Relaxed structures from a DFT study of Se on Si's site at the perfect 60° dislocation in Si (Fd-3m)

They can include metastable forms and reference structures, such as a clean host or a free molecule. Learned potentials proposed many of the starting structures, and made any amorphous part.

The defect in the dipole's cell (SeSi575, charge -2), relaxed in r2SCAN:
576
Lattice="18.2425 -18.9558 -1.0481 21.6862 18.9558 0.6063 0 0 15.3992" pbc="T T T"
Si 23.911 -0.367 -0.232
Si 26.056 0.534 -0.244
Si 22.126 -3.534 -0.052
Si 17.624 -2.761 -0.07
Si 19.854 -16.196 0.014
Si 22.128 -15.385 0.024
Si 20.064 -6.707 0.042
Si 22.277 -5.899 0.038
Si 15.475 -3.601 0.002
Si 24.338 -2.705 -0.045
Si 15.518 -15.432 0.074
Si 15.664 -13.083 0.138
Si 22.296 -13.019 0.071
Si 17.869 -12.245 0.09
Si 24.562 -12.249 0.107
Si 17.907 -9.885 0.104
Si 24.609 -9.854 0.102
Si 20.118 -9.07 0.078
Si 13.501 -6.843 0.144
Si 26.858 -6.617 0.106
Si 15.642 -5.955 0.084
Si 11.289 -3.19 0.14
Si 29.109 -3.244 0.086
Si 13.547 -9.162 0.177
Si 26.858 -9.047 0.156
Si 29.097 -5.718 0.176
Si 11.347 -9.897 0.344
Si 10.884 -0.941 0.325
Si 31.561 -2.641 0.383
Si 9.123 -6.157 0.478
Si 38.823 -0.432 0.527
Si 6.908 -6.802 0.598
Si 9.133 -3.868 0.586
Si 32.406 -0.37 0.598
Si 34.636 0.392 0.6
Si 34.983 2.737 0.74
Si 4.973 -2.741 0.757
Si 30.827 3.825 0.942
Si 33.043 6.751 0.889
Si 5.427 -0.405 0.971
Si 7.7 0.316 1.035
Si 1.157 0.422 0.979
Si 30.826 6.113 1.007
Si 8.402 2.626 1.132
Si 28.602 9.841 1.13
Si 28.693 3.068 1.285
Si 10.836 3.296 1.336
Si 10.842 5.752 1.29
Si 26.472 6.739 1.274
Si 13.084 9.068 1.31
Si 26.414 9.076 1.274
Si 24.292 13.068 1.347
Si 17.671 5.911 1.425
Si 24.294 5.952 1.385
Si 13.09 6.641 1.353
Si 19.883 6.71 1.421
Si 19.831 9.071 1.397
Si 15.339 9.861 1.372
Si 22.041 9.88 1.37
Si 22.085 12.239 1.396
Si 15.388 12.252 1.378
Si 17.657 13.016 1.418
Si 24.44 15.422 1.421
Si 15.615 2.725 1.485
Si 22.3 2.752 1.526
Si 17.824 3.546 1.501
Si 24.436 3.611 1.48
Si 17.835 15.379 1.475
Si 20.11 16.19 1.483
Si 29.177 0.838 1.578
Si 13.968 -0.461 1.668
Si 20.563 -0.404 1.697
Si 16.106 0.387 1.652
Si 22.75 0.416 1.686
Si 27.181 -0.293 1.786
Si 18.763 -3.56 1.869
Si 25.557 -3.483 1.917
Si 14.37 -2.812 1.921
Si 20.949 -2.75 1.852
Si 16.562 -16.241 1.981
Si 18.79 -15.392 1.952
Si 18.957 -13.034 2.005
Si 21.19 -12.224 1.997
Si 21.236 -9.857 2.003
Si 16.812 -9.095 2.036
Si 23.471 -9.063 2.017
Si 16.747 -6.741 2.008
Si 23.432 -6.683 1.976
Si 18.931 -5.92 1.96
Si 25.665 -5.867 2.01
Si 12.358 -3.914 2.045
Si 27.802 -2.604 1.977
Si 14.61 -12.263 2.076
Si 14.629 -9.927 2.098
Si 27.979 -9.904 2.102
Si 30.231 -6.604 2.125
Si 12.434 -6.197 2.122
Si 10.242 -9.174 2.307
Si 32.522 -5.89 2.256
Si 32.665 -3.511 2.304
Si 10.228 -6.872 2.366
Si 35.004 -2.771 2.368
Si 31.366 0.686 2.446
Si 5.86 -5.97 2.547
Si 8.113 -2.955 2.547
Si 35.604 -0.46 2.507
Si 37.838 0.375 2.491
Si 5.924 -3.638 2.647
Si 34.023 3.617 2.699
Si 10.836 -0.906 2.771
Si 31.823 2.952 2.811
Si 34.091 5.945 2.788
Si 2.196 -0.394 2.906
Si 4.474 0.418 2.941
Si 8.558 -0.669 2.954
Si 4.968 2.752 2.997
Si 29.729 6.818 2.978
Si 29.701 9.121 3.036
Si 7.305 3.478 3.059
Si 7.43 5.87 3.09
Si 27.566 6.017 3.212
Si 9.712 6.615 3.191
Si 11.963 9.917 3.215
Si 25.32 9.906 3.196
Si 25.342 12.242 3.245
Si 12.141 2.625 3.315
Si 27.67 3.688 3.308
Si 14.278 5.878 3.298
Si 21.005 5.919 3.348
Si 16.512 6.69 3.336
Si 23.188 6.741 3.307
Si 16.476 9.068 3.306
Si 23.133 9.09 3.288
Si 18.712 9.857 3.321
Si 18.765 12.222 3.339
Si 21 13.032 3.331
Si 18.983 2.749 3.448
Si 25.563 2.804 3.397
Si 14.385 3.494 3.373
Si 21.164 3.56 3.429
Si 21.179 15.389 3.397
Si 23.416 16.228 3.375
Si 12.678 0.303 3.494
Si 17.225 -0.421 3.613
Si 19.393 0.404 3.596
Si 23.905 -0.388 3.663
Si 26.061 0.491 3.686
Si 15.487 -3.603 3.846
Si 22.114 -3.547 3.8
Si 17.635 -2.765 3.785
Si 24.33 -2.732 3.815
Si 19.854 -16.193 3.869
Si 15.518 -15.437 3.922
Si 22.124 -15.38 3.875
Si 22.293 -13.016 3.921
Si 17.869 -12.249 3.941
Si 20.115 -9.077 3.927
Si 20.058 -6.713 3.891
Si 15.644 -5.958 3.939
Si 22.27 -5.912 3.888
Si 11.212 -3.006 3.855
Si 15.663 -13.082 3.982
Si 24.559 -12.25 3.956
Si 17.905 -9.889 3.955
Si 24.605 -9.858 3.952
Si 26.857 -9.059 4.009
Si 13.516 -6.878 4.048
Si 26.849 -6.635 3.961
Si 29.1 -5.753 4.028
Si 29.098 -3.302 3.971
Si 13.555 -9.189 4.057
Si 11.348 -9.911 4.201
Si 31.537 -2.656 4.214
Si 9.132 -6.102 4.319
Si 32.2 -0.348 4.341
Si 6.916 -6.76 4.445
Si 9.125 -3.801 4.412
Si 38.854 -0.444 4.402
Si 34.509 0.391 4.391
Si 5 -2.746 4.623
Si 34.983 2.725 4.59
Si 33.036 6.735 4.747
Si 1.157 0.425 4.835
Si 30.831 3.783 4.797
Si 5.528 -0.419 4.863
Si 30.819 6.081 4.868
Si 7.871 0.293 4.973
Si 8.433 2.631 4.992
Si 28.602 9.885 4.983
Si 10.847 5.756 5.144
Si 26.433 6.842 5.1
Si 26.396 9.156 5.11
Si 10.851 3.303 5.194
Si 24.294 5.95 5.222
Si 13.094 6.641 5.204
Si 13.086 9.066 5.161
Si 19.829 9.073 5.245
Si 15.341 9.853 5.226
Si 22.039 9.89 5.217
Si 15.392 12.239 5.233
Si 22.086 12.246 5.246
Si 24.301 13.059 5.197
Si 15.598 2.725 5.33
Si 28.736 2.963 5.28
Si 17.81 3.541 5.348
Si 24.445 3.597 5.303
Si 17.664 5.909 5.273
Si 19.877 6.709 5.268
Si 17.66 13.005 5.271
Si 17.842 15.364 5.332
Si 24.458 15.417 5.28
Si 20.112 16.183 5.337
Si 22.297 2.758 5.361
Si 13.835 -0.505 5.488
Si 20.538 -0.41 5.541
Si 16.001 0.376 5.48
Si 22.698 0.415 5.528
Si 18.76 -3.569 5.724
Si 20.942 -2.755 5.704
Si 27.254 -0.313 5.661
Si 16.552 -16.243 5.833
Si 18.785 -15.398 5.807
Si 23.424 -6.693 5.829
Si 18.933 -5.927 5.813
Si 12.286 -3.746 5.808
Si 25.545 -3.497 5.778
Si 14.372 -2.815 5.758
Si 27.793 -2.632 5.842
Si 18.952 -13.039 5.859
Si 14.617 -12.285 5.931
Si 21.186 -12.23 5.851
Si 21.231 -9.863 5.856
Si 16.812 -9.098 5.888
Si 23.467 -9.072 5.869
Si 16.75 -6.743 5.86
Si 12.387 -6.071 5.938
Si 25.658 -5.878 5.865
Si 14.641 -9.958 5.959
Si 27.98 -9.906 5.956
Si 30.232 -6.609 5.985
Si 10.245 -9.153 6.148
Si 32.521 -5.885 6.101
Si 32.655 -3.503 6.146
Si 10.22 -6.849 6.207
Si 34.995 -2.77 6.208
Si 35.529 -0.445 6.308
Si 37.795 0.377 6.32
Si 31.404 0.644 6.289
Si 5.875 -5.961 6.41
Si 8.175 -2.953 6.424
Si 29.114 0.874 6.39
Si 5.968 -3.626 6.516
Si 34.032 3.609 6.552
Si 34.095 5.937 6.641
Si 2.181 -0.397 6.746
Si 31.84 2.932 6.662
Si 4.438 0.428 6.755
Si 4.968 2.756 6.84
Si 29.717 6.841 6.817
Si 8.761 -0.725 6.915
Si 7.306 3.492 6.901
Si 7.429 5.878 6.936
Si 29.704 9.142 6.877
Si 27.507 6.165 7.03
Si 9.712 6.617 7.042
Si 27.58 3.882 7.078
Si 23.182 6.75 7.141
Si 23.132 9.098 7.131
Si 11.964 9.915 7.068
Si 25.321 9.914 7.066
Si 25.352 12.25 7.107
Si 12.144 2.593 7.176
Si 25.555 2.806 7.224
Si 14.383 3.483 7.229
Si 14.276 5.871 7.152
Si 21.002 5.92 7.195
Si 16.511 6.684 7.189
Si 16.475 9.062 7.16
Si 18.712 9.853 7.174
Si 18.764 12.217 7.194
Si 20.998 13.026 7.185
Si 23.406 16.224 7.219
Si 18.976 2.749 7.289
Si 21.157 3.561 7.267
Si 21.173 15.383 7.25
Si 17.201 -0.421 7.43
Si 12.745 0.275 7.42
Si 19.372 0.402 7.429
Si 23.815 -0.393 7.488
Si 25.954 0.455 7.472
Si 17.62 -2.762 7.628
Si 19.855 -16.2 7.721
Si 22.128 -15.389 7.728
Si 20.053 -6.718 7.746
Si 22.264 -5.916 7.741
Si 15.472 -3.603 7.701
Si 22.106 -3.551 7.652
Si 24.314 -2.728 7.665
Si 15.511 -15.445 7.782
Si 15.657 -13.094 7.844
Si 22.295 -13.023 7.773
Si 17.862 -12.253 7.794
Si 24.562 -12.255 7.81
Si 17.901 -9.893 7.808
Si 24.606 -9.862 7.805
Si 20.111 -9.08 7.781
Si 13.5 -6.843 7.845
Si 26.849 -6.634 7.814
Si 15.641 -5.956 7.784
Si 29.099 -3.293 7.83
Si 11.291 -3.187 7.842
Si 13.547 -9.162 7.877
Si 26.857 -9.059 7.862
Si 29.099 -5.746 7.883
Si 11.346 -9.895 8.044
Si 10.885 -0.938 8.027
Si 31.544 -2.647 8.062
Si 9.123 -6.15 8.184
Si 38.818 -0.435 8.247
Si 32.249 -0.349 8.204
Si 6.908 -6.793 8.306
Si 9.134 -3.862 8.289
Si 34.526 0.381 8.253
Si 34.976 2.714 8.447
Si 4.975 -2.743 8.46
Si 30.806 3.829 8.613
Si 33.036 6.754 8.586
Si 5.431 -0.406 8.675
Si 7.704 0.316 8.738
Si 1.155 0.417 8.691
Si 30.818 6.115 8.704
Si 29.043 0.923 8.847
Si 8.403 2.626 8.833
Si 28.598 9.852 8.843
Si 28.632 3.174 8.991
Si 10.838 3.296 9.038
Si 10.842 5.752 8.992
Si 26.422 6.826 8.994
Si 13.085 9.067 9.014
Si 26.39 9.14 8.987
Si 24.41 3.622 9.109
Si 17.671 5.91 9.125
Si 24.272 5.964 9.06
Si 13.091 6.64 9.055
Si 19.882 6.709 9.12
Si 19.831 9.071 9.097
Si 15.34 9.859 9.077
Si 22.042 9.88 9.071
Si 15.389 12.25 9.085
Si 22.086 12.237 9.098
Si 17.659 13.013 9.122
Si 24.295 13.062 9.05
Si 24.443 15.417 9.124
Si 15.614 2.724 9.185
Si 22.277 2.757 9.203
Si 17.821 3.546 9.201
Si 17.832 15.376 9.182
Si 20.108 16.187 9.188
Si 13.968 -0.462 9.37
Si 20.51 -0.41 9.396
Si 27.162 -0.27 9.419
Si 16.105 0.386 9.354
Si 22.676 0.417 9.386
Si 18.751 -3.568 9.57
Si 25.547 -3.475 9.624
Si 14.369 -2.815 9.622
Si 20.932 -2.753 9.552
Si 16.554 -16.247 9.686
Si 18.785 -15.396 9.655
Si 18.955 -13.037 9.707
Si 21.188 -12.226 9.698
Si 21.235 -9.859 9.705
Si 16.8 -9.105 9.739
Si 23.47 -9.063 9.719
Si 16.739 -6.752 9.71
Si 23.43 -6.683 9.678
Si 18.923 -5.928 9.663
Si 25.661 -5.861 9.714
Si 12.357 -3.918 9.746
Si 27.786 -2.58 9.681
Si 14.586 -12.281 9.776
Si 14.615 -9.943 9.8
Si 27.98 -9.905 9.808
Si 30.229 -6.6 9.84
Si 12.432 -6.202 9.822
Si 10.236 -9.18 10.007
Si 32.517 -5.877 9.957
Si 32.643 -3.491 10.003
Si 31.158 0.683 10.005
Si 10.226 -6.877 10.069
Si 34.983 -2.767 10.065
Si 35.502 -0.441 10.187
Si 37.773 0.377 10.185
Si 5.858 -5.968 10.254
Si 8.114 -2.954 10.25
Si 5.925 -3.636 10.352
Si 33.965 3.586 10.385
Si 10.839 -0.906 10.474
Si 31.755 2.896 10.477
Si 34.062 5.915 10.482
Si 2.2 -0.398 10.611
Si 4.477 0.417 10.644
Si 8.562 -0.668 10.657
Si 4.971 2.752 10.699
Si 29.716 6.798 10.68
Si 29.701 9.106 10.741
Si 7.307 3.479 10.761
Si 7.431 5.87 10.792
Si 27.527 6.074 10.9
Si 9.713 6.614 10.894
Si 11.963 9.919 10.92
Si 25.313 9.917 10.926
Si 12.144 2.624 11.017
Si 25.501 2.851 11.025
Si 27.602 3.764 10.99
Si 14.281 5.877 11
Si 16.515 6.688 11.039
Si 23.185 6.734 11.005
Si 16.477 9.066 11.009
Si 23.131 9.085 10.989
Si 18.715 9.854 11.024
Si 18.766 12.22 11.042
Si 25.339 12.249 10.962
Si 21.002 13.027 11.035
Si 18.983 2.747 11.147
Si 14.389 3.493 11.076
Si 21.164 3.561 11.125
Si 21.002 5.918 11.05
Si 21.18 15.385 11.1
Si 23.418 16.223 11.078
Si 12.681 0.302 11.197
Si 17.216 -0.428 11.321
Si 23.867 -0.369 11.327
Si 19.381 0.4 11.309
Si 25.99 0.555 11.278
Si 15.479 -3.617 11.547
Si 22.11 -3.537 11.498
Si 17.626 -2.774 11.487
Si 24.317 -2.701 11.507
Si 19.854 -16.194 11.567
Si 15.495 -15.439 11.616
Si 22.125 -15.377 11.575
Si 22.295 -13.013 11.621
Si 17.863 -12.251 11.639
Si 20.115 -9.074 11.628
Si 20.06 -6.71 11.592
Si 15.628 -5.978 11.64
Si 22.272 -5.902 11.588
Si 11.213 -3.008 11.555
Si 15.654 -13.085 11.679
Si 24.561 -12.244 11.657
Si 17.904 -9.89 11.655
Si 24.609 -9.851 11.653
Si 26.858 -9.048 11.712
Si 13.497 -6.91 11.748
Si 26.852 -6.619 11.663
Si 29.093 -5.727 11.735
Si 29.084 -3.265 11.673
Si 13.519 -9.231 11.756
Si 11.305 -9.983 11.895
Si 31.506 -2.637 11.916
Si 9.131 -6.106 12.02
Si 32.02 -0.295 12.001
Si 6.917 -6.768 12.147
Si 9.126 -3.805 12.114
Si 38.826 -0.44 12.084
Si 34.397 0.41 12.084
Si 4.999 -2.744 12.325
Si 34.949 2.727 12.279
Si 32.959 6.642 12.439
Si 1.14 0.428 12.526
Si 30.632 3.548 12.469
Si 5.532 -0.418 12.564
Si 30.732 5.906 12.552
Si 7.874 0.294 12.674
Si 8.436 2.631 12.693
Si 28.602 9.875 12.686
Si 28.492 2.576 12.797
Si 10.849 5.755 12.846
Si 26.441 6.821 12.833
Si 26.401 9.139 12.831
Si 10.853 3.302 12.895
Si 24.293 5.947 12.926
Si 13.095 6.642 12.905
Si 13.086 9.067 12.862
Si 19.831 9.069 12.95
Si 15.34 9.859 12.925
Si 22.042 9.879 12.923
Si 15.388 12.249 12.933
Si 22.087 12.238 12.95
Si 24.299 13.06 12.911
Si 15.604 2.722 13.034
Si 24.443 3.598 12.996
Si 17.668 5.905 12.977
Si 19.881 6.705 12.974
Si 17.657 13.01 12.97
Si 17.833 15.372 13.026
Si 24.458 15.417 12.986
Si 20.105 16.184 13.033
Si 22.297 2.764 13.061
Si 17.819 3.538 13.053
Si 13.835 -0.509 13.192
Si 20.555 -0.405 13.247
Si 27.381 0.177 13.2
Si 16.001 0.373 13.188
Si 22.719 0.425 13.228
Si 18.762 -3.567 13.425
Si 20.945 -2.75 13.405
Si 16.546 -16.238 13.523
Si 18.783 -15.393 13.5
Si 21.193 -12.216 13.548
Si 23.455 -6.647 13.526
Si 18.933 -5.925 13.512
Si 12.284 -3.756 13.508
Si 25.596 -3.377 13.453
Si 14.369 -2.821 13.459
Si 27.832 -2.37 13.48
Si 18.957 -13.032 13.554
Si 14.609 -12.287 13.626
Si 21.245 -9.845 13.554
Si 16.808 -9.099 13.585
Si 23.483 -9.04 13.567
Si 16.75 -6.745 13.559
Si 12.381 -6.084 13.637
Si 25.695 -5.797 13.56
Si 14.636 -9.961 13.655
Si 27.981 -9.901 13.654
Si 30.227 -6.598 13.685
Si 10.236 -9.179 13.843
Si 32.515 -5.869 13.799
Si 32.65 -3.481 13.845
Si 10.215 -6.87 13.902
Si 34.99 -2.76 13.905
Si 35.496 -0.43 13.984
Si 37.775 0.384 14.003
Si 5.875 -5.961 14.108
Si 8.174 -2.954 14.123
Si 31.57 0.67 14.123
Si 5.968 -3.627 14.215
Si 34.005 3.611 14.24
Si 34.085 5.934 14.334
Si 2.176 -0.392 14.434
Si 4.434 0.43 14.449
Si 31.794 2.967 14.359
Si 4.969 2.758 14.538
Si 29.72 6.787 14.499
Si 8.76 -0.727 14.615
Si 7.306 3.494 14.599
Si 7.43 5.88 14.635
Si 29.7 9.099 14.568
Si 27.63 3.676 14.713
Si 27.553 6.005 14.705
Si 9.713 6.62 14.74
Se 29.464 0.046 14.805
Si 23.138 9.086 14.839
Si 11.964 9.923 14.765
Si 25.329 9.9 14.78
Si 25.355 12.241 14.815
Si 12.145 2.592 14.875
Si 14.385 3.483 14.929
Si 14.277 5.87 14.852
Si 21.011 5.917 14.903
Si 16.511 6.684 14.888
Si 23.195 6.735 14.857
Si 16.474 9.063 14.857
Si 18.711 9.853 14.873
Si 18.762 12.219 14.89
Si 20.996 13.026 14.883
Si 21.171 15.383 14.945
Si 23.402 16.229 14.917
Si 18.992 2.749 14.997
Si 25.521 2.836 14.965
Si 21.176 3.558 14.981
Si 17.216 -0.419 15.136
Si 12.742 0.274 15.12
Si 19.392 0.402 15.138
